formula, space group, system, theory, remark, result
HfV2O6, C2/m, -, HSE06, -, atomic volume 13.6 Å3/atom
NiIn6, P4/mmm, -, r2SCAN, -, mean density of states in a window of roughly ±0.4 eV centred on EF 0.479 states/eV per atom
AuCu2, I4/mmm, "(1 1 0) facet, 8.6 Å thin film", r2SCAN+SOC, doubtful: it includes the strain energy of another functional's geometry, surface formation energy 1.24 J m-2
La2GaN3, C2/c, "(001) surface, 5.9 Å film", PBEsol, -, conduction band minimum below the vacuum level 2.46 eV